Computed values

MnOsSi2 in P21 (at 12 GPa) was studied in PBEsol+DMFT, where its largest local d moment surviving at long times in the paramagnet equals 0.563 μ_B, its largest instantaneous d-shell magnetic moment equals 1.888 μ_B and its quasiparticle mass enhancement equals 1.498.
CaGeF₆ in P3̄1c was studied in DFT-PBEsol, where its electron band mass equals 0.72 m_0.
Within G0W0+BSE, Cs₃H₂F in Cmcm is found to have a median photon energy hν for optical transitions of 8.372 eV.
Within DFT-PBEsol, Co₂CuIn₂ in I4/mmm is found to have a lattice parameter a of 2.983 Å, a lattice parameter c of 16.40 Å, a calculated density of 9.353 g cm⁻³, an average distance from each atom to its closest neighbor of 2.607 Å, a min. Co–1NN distance of 2.427 Å and a distance from cobalt to the furthest atom in its first coordination sphere of 2.983 Å.